First-principles data

We ran r2SCAN meta-GGA on Li2Sr2Al(PO4)3 [P21/c] and found that its band gap E$_{g}$ neglecting spin-orbit coupling (r2SCAN) is 6.28 eV.
When KTaOBr$_{4}$ [C2, No. 5] is calculated with r2SCAN+rVV10, the number of 3p electrons per potassium atom in filled states is 6.0, the potassium 3p band centre (filled states only, valence band top at zero) is -11.93 eV, the number of 5d electrons per tantalum atom in filled states is 2.7, the tantalum 5d band centre (filled states only, valence band top at zero) is -3.08 eV, the number of 2p electrons per oxygen atom in filled states is 4.8 and the oxygen 2p band centre (filled states only, valence band top at zero) is -3.13 eV.
When Ca$_{4}$NiSn$_{8}$ [Pmm2, No. 25] is calculated with r2SCAN meta-GGA, the D(E$_{F}$) with spin-orbit interaction is 0.50 per eV per atom.
We ran r2SCAN meta-GGA on ordered Zr$_{2}$Ga$_{0.5}$Al$_{0.5}$ [P4/mcc, No. 124] and found that its real relative permittivity (n² − k²) at 633 nm is 2.2 and its Im(ε) at 633 nm is 17.
When CeRhGa [Pnma, No. 62] is calculated with r2SCAN meta-GGA, the number of 4s electrons per gallium atom in filled states is 1.1, the DOS-weighted average of E − E$_{F}$ over occupied Ga 4s states is -6.64 eV, the number of 4p electrons per gallium atom in filled states is 1.9 and the DOS-weighted average of E − E$_{F}$ over occupied Ga 4p states is -2.50 eV.
We ran r2SCAN meta-GGA on RbTlPb$_{2}$F$_{6}$ [Amm2, No. 38] and found that its electron band mass is 0.75 m_e.
When ZnAl$_{3}$ [Pm$\bar{3}$m, No. 221] is calculated with r2SCAN meta-GGA, the color coordinate L* is 94, the redness (a*) is -2, the CIELAB yellow-blue coordinate b* is -2 and the CIELAB chroma is 2.
When Sc$_{3}$AgS [Pnma, No. 62] is calculated with r2SCAN meta-GGA, the worst-axis ρ$_{0λ}$ is 94.3 ×10⁻¹⁶ Ω m².
When K2NaOCl [Amm2] is calculated with r2SCAN+rVV10, the number of 3p electrons per potassium atom in filled states is 6.0, the potassium 3p band centre (filled states only, valence band top at zero) is -13.49 eV, the number of 2p electrons per oxygen atom in filled states is 5.4, the oxygen 2p band centre (filled states only, valence band top at zero) is -0.54 eV, the number of 3p electrons per chlorine atom in filled states is 5.7 and the chlorine 3p band centre (filled states only, valence band top at zero) is -3.80 eV.
When NaPb$_{2}$VF$_{8}$ [P$\bar{1}$, No. 2] is calculated with r2SCAN+U, the effective mass of holes in the b direction is 19 m_e.
We ran r2SCAN+rVV10 shifted to the HSE06 gap on Y$_{2}$MnTe$_{4}$ [Fd$\bar{3}$m, No. 227] and found that its α at 589 nm (direct transitions only) is 0.48 per μm and its ideal solar cell efficiency η (thickness L = 0.5 μm, direct absorption) is 12.2 %.
We ran r2SCAN meta-GGA on Ba$_{2}$Au$_{5}$Ga$_{3}$ [P$\bar{4}$m2, No. 115] and found that its number of 4p electrons per gallium atom in filled states is 2.4 and its DOS-weighted average of E − E$_{F}$ over occupied Ga 4p states is -3.08 eV.